crystal; case; theory; result
zinc blende gallium arsenide; nearest-neighbor Cu_Ga–Li_i pair, charge -1, atom: As with 1 Cu at 2.42 Å, 3 Ga at 2.43 to 2.46 Å and 1 Li at 2.69 Å, 2.4 Å from the defect; r²SCAN; "Bader charge of As (ground state) -0.68 e; change in the Bader charge of As (from the perfect crystal) -0.01 e"
CuAu-type InGaAs2; nearest-neighbor Si_In–Zn_Ga pair, ordered model with indium and gallium on alternate (001) planes (actual alloy mostly disordered), defect charge 0; r²SCAN; "Bader charge of As (one atom 1.3 Å from the defect's centre) -0.75 e; Bader charge of As (one atom 3.1 Å from the defect's centre) -0.75 e; Bader charge of As (mean over 2 atoms 3.2 Å from the defect's centre) -0.72 e; Bader charge of As (one atom 3.3 Å from the defect's centre) -0.70 e; Bader charge of In (mean over 2 atoms 3.6 Å from the defect's centre) 0.70 e; Bader charge of Ga (mean over 2 atoms 3.6 Å from the defect's centre) 0.68 e"